Calculated properties

r²SCAN gives the (11-23) Cd5STe4 surface [R3m, rhombohedral] a γ_surf of 0.30 J m-2.